According to r²SCAN, O5 Pb1 Sr4 (I4/m) has a me* of 0.52 m0.
At the r2SCAN+rVV10 level, thorium monoselenide (P4/nmm) shows a decomposition energy ΔEd (compound minus competing phases) of -75 meV atom⁻¹ and a D(EF) of 0.63 per eV per atom.